Calculated properties

Crystal & Symmetry & Case & Functional & Remark & Result \\
\hline
monoclinic MgZn3Se2TeS & No. 8 & - & DFT-PBEsol & - & hole effective mass m_h* harmonically averaged over directions 0.282 mₑ; G_H 23.25 GPa; Hill-averaged Young's modulus 61.52 GPa; highest Gamma-point phonon wavenumber of the calculated cell 332.3 cm-1; mixing energy relative to MgZn3Se2Te2 and MgZn3Se2S2 in the Cmm2 structure 14.91 meV per atom; ν_H 0.323 \\
Ta11Nb & C2/m & neutral Ta vacancy (site 3 of 5), 36-atom cell, Ta-rich & PET-MAD-S 1.6 (machine-learned potential) & - & formation energy E_f 2.86 eV \\
tetragonal AgCu3Zn4 & No. 123 & Au substituting for Cu (site 3 of 3), site fraction 1/12 & DFT-r2SCAN & - & ⟨d⟩ from the doped site to its 12 NNs 2.690 Å; volume change per atom 1.698 % \\
tetragonal Ir2CoNiAl4 & No. 123 & Au substituting for Ni, site fraction 1/4 & BLYP & doubtful: it includes the strain energy of another functional's geometry & energy of substitution 1.06 eV \\
cubic Sr2FeNiO6 & No. 225 & Mn substituting for Fe, site fraction 1/4 & DFT-HSE06 & doubtful: it includes the strain energy of another functional's geometry & energy of substitution -0.69 eV \\
orthorhombic TiIrGe & No. 62 & - & DFT (LDA) & doubtful: it includes the strain energy of another functional's geometry & formation enthalpy -0.76 eV per atom \\
monoclinic Y2Sc3InN6 & No. 5 & neutral vacant Sc site (site 2 of 3), 36-atom simulation cell & DFT-r2SCAN & doubtful: the moment doesn't fit the electron count, so bands are partly filled on this k-mesh & M_tot per cell 2.728 Bohr magnetons; maximum spin magnetic moment on a single atom 0.426 Bohr magnetons \\
monoclinic Al2Se5 & No. 12 & 2D slab, 4-layer stack & TASK & - & ionization potential 5.51 eV \\
Ni3Cu2Al3 & P-1 & - & DFT-PBEsol & - & atomic volume 11.8 Å3/atom \\
hexagonal Sc3Zn4Si2(10-10) surface & No. 189 & thickness t = 22.2 Å & DFT-r2SCAN & - & surface energy γ 1.59 J m-2 \\
tetragonal YScAs2O8 & No. 119 & neutral vacant As site (site 1 of 2), 36-atom simulation cell & DFT-HSE06 & - & computed largest energy gap near the Fermi level 2.165 eV; computed electronic gap between occupied and empty levels 0.254 eV; M_tot per cell 5 Bohr magnetons; maximum spin magnetic moment on a single atom 0.964 Bohr magnetons \\
Sr2CeO4 & Pbam & - & r2SCAN+D3(BJ) & - & computed E_g 2.62 eV \\
YInSe3 & P21/m & (010) surface, 4.1 Å film & DFT-r2SCAN & - & surface energy γ 0.35 J m-2 \\
tetragonal ZrRu2Si2 & No. 139 & neutral vacant Si site, supercell size: 25 atoms, reference: pure elements & DFT-HSE06 & doubtful: it includes the strain energy of another functional's geometry & formation energy E_f 4.36 eV \\
Mg3CdZn2S6 & Cm & - & r2SCAN+D3(BJ)-ATM & - & computed largest energy gap near the Fermi level 2.787 eV; computed electronic gap between occupied and empty levels 2.787 eV \\
orthorhombic Hf3ZrMo2Si4 & No. 38 & - & DFT-r2SCAN & - & polycrystalline shear wave velocity 3.548 km s⁻¹; Debye characteristic temperature from elastic data 457.7 K \\
tetragonal AuSn5Sb4(100) surface & No. 139 & thickness t = 8.5 Å & HISS & doubtful: it includes the strain energy of another functional's geometry & surface energy γ 0.32 J m-2 \\
tetragonal W4MoO12 & No. 139 & neutral vacant W site, 34-atom simulation cell & DFT (LDA) & doubtful & M_tot per cell 1.539 Bohr magnetons \\
Sn2Se3Te & Pmn21 & sheet, 2 layers & r2SCAN+D3(BJ)-ATM & - & cleavage energy E_cl 0.25 J m-2 \\
trigonal platinum monoboride(10-10) surface & No. 164 & thickness t = 10.6 Å & DFT-r2SCAN & - & density of states N(E) averaged over approximately E_F ± 0.2 eV 0.244 states/eV per atom \\
TlSe-type InGaTe2 & - & Pb substituting for In, site fraction 1/8 & DFT-HSE06 & - & computed electronic gap between occupied and empty levels 0.000 eV \\
orthorhombic Y3GeTe2 & No. 71 & - & DFT-r2SCAN & - & density of states N(E) averaged over approximately E_F ± 0.2 eV 0.320 states/eV per atom \\
hexagonal Ca3PdGa3Ge2 & No. 189 & - & DFT-HSE06 & - & density of states N(E) averaged over approximately E_F ± 0.2 eV 0.256 states/eV per atom \\
tetragonal NiAg2Zn5(100) surface & No. 139 & thickness t = 6.0 Å & GAM & - & WF 4.34 eV \\